Computed values

When Mg2(OH)3Cl in Pnma is calculated with r2SCAN, the O–H nearest-neighbor distance is 0.96 Å, the Mg–O nearest-neighbor distance is 2.05 Å and the H–Cl nearest-neighbor distance is 2.29 Å. We ran r2SCAN on Al1 Ge6 La2 in C2/m and found that its distance between nearest germanium atoms is 2.48 Å, its Al–Ge nearest-neighbor distance is 2.58 Å and its La–Ge nearest-neighbor distance is 3.18 Å.